At the GGA-PBEsol level, trigonal NiPt2Si3Ti3 (space group #156) shows a bulk modulus of 175 GPa. At the GGA-PBEsol level, orthorhombic Cu2GeTe4Zn (space group #39) shows a formation energy of -0.10 eV/atom.